Crystal; Space group; Case; Method; Remark; Result
Hf₃SnS₈; No. 164; +3% biaxial strain in (0001), no Poisson relaxation; PBE+D3(BJ); -; "hole effective mass (harmonic mean over directions) 0.772 m_e; average in-plane stress (tensile positive) 4.528 GPa"
Ga₃P₂As; No. 156; -; PBEsol; -; "hole effective mass (harmonic mean over directions) 0.162 m_e; modulus of rigidity (Hill average) 49.79 GPa; Hill Young's modulus E_H 123.6 GPa; elastic tensor component C11 154.6 GPa; elastic tensor component C12 46.92 GPa"
Pb₂GeSiO₈; No. 6; -; PBEsol; doubtful: the gap is so narrow that the bands may be inverted; hole effective mass (harmonic mean over directions) 2.481 m_e
BiIn₃O₆; No. 146; (11-20)-plane biaxial strain: -1.2%; PBE; doubtful; hole effective mass (harmonic mean over directions) 2.429 m_e
InGaAlN₃; No. 156; (0001)-plane biaxial strain: -2.25%; PBE; doubtful; hole effective mass (harmonic mean over directions) 0.389 m_e
HfZrS4; P-3m1; +2.4% biaxial strain in the (0001) plane; PBE+D3(BJ); -; "hole effective mass (harmonic mean over directions) 0.674 m_e; energy difference ΔE with respect to the unstrained lattice 11.99 meV/atom; average in-plane stress (tensile positive) 3.646 GPa"
Na₄SSe; No. 38; -; PW91; -; hole effective mass (harmonic mean over directions) 0.491 m_e
Ag₆SiWO₈; No. 146; -; PBE; doubtful; hole effective mass (harmonic mean over directions) 3.930 m_e
GaInY2N4; P2/m; -; PBE; doubtful; hole effective mass (harmonic mean over directions) 0.686 m_e
AuAlSe₂; No. 194; -; PBE; -; "hole effective mass (harmonic mean over directions) 0.515 m_e; modulus of rigidity (Hill average) 22.26 GPa; Hill Young's modulus E_H 59.48 GPa; elastic tensor component C11 78.87 GPa; elastic tensor component C12 28.59 GPa"
SrPbTi₂O₆; No. 123; -; optB88-vdW; doubtful; hole effective mass (harmonic mean over directions) 1.458 m_e
CdHfBr₆; No. 146; -; PBE+D3(BJ); doubtful; hole effective mass (harmonic mean over directions) 1.393 m_e
SnGe₃Si₂N₈; No. 6; uniaxially strained by -1.5% along [100]; PBE; -; "hole effective mass (harmonic mean over directions) 2.016 m_e; energy difference ΔE with respect to the unstrained lattice 1.751 meV/atom; uniaxial normal stress (compression negative) -2.635 GPa"
MgZn3O4; P3m1; +3% biaxial strain in the (0001) plane, other dimensions held; PBE+D4; -; hole effective mass (harmonic mean over directions) 0.776 m_e
ZrCl₄; No. 13; shear strain of +2.25% between the [010] and [001] directions; PBE+D3(BJ); doubtful; hole effective mass (harmonic mean over directions) 1.868 m_e
Na₃LiNb₄O₁₂; No. 5; -; r²SCAN+D3(BJ)-ATM; doubtful; hole effective mass (harmonic mean over directions) 3.559 m_e
Ge₆SeTe₅; No. 8; (001)-plane biaxial strain: -2%; PBEsol; doubtful: the gap is so narrow that the bands may be inverted; hole effective mass (harmonic mean over directions) 0.136 m_e
Sr2HfPbO6; P4/mmm; -; LAK; doubtful; hole effective mass (harmonic mean over directions) 0.605 m_e
Ta₂O₅; No. 59; uniaxially strained by +1.5% along [001]; GLLB-SC; doubtful; hole effective mass (harmonic mean over directions) 2.350 m_e
YScInN3; P3m1; -1% uniaxial strain along [0001]; r²SCAN; doubtful; hole effective mass (harmonic mean over directions) 0.582 m_e
PbGe₂SiSe₅; No. 8; -; GLLB-SC; doubtful; hole effective mass (harmonic mean over directions) 0.416 m_e
Ga2GeSiO7; Cm; -; PBE+D3(BJ); doubtful; hole effective mass (harmonic mean over directions) 2.100 m_e
Sr₃HfF₁₀; No. 47; -; mBJ; doubtful; hole effective mass (harmonic mean over directions) 7.090 m_e
CuCNTe; R3m; -; PBE+D3; -; hole effective mass (harmonic mean over directions) 0.328 m_e